First-principles data

Calculations on a (11-20) film of NaYF4 (about 8 Å thick ({110} on the underlying cubic axes), with Tl for the outermost Y) with LDA yield an E_vac − E_VBM of 8.1 eV.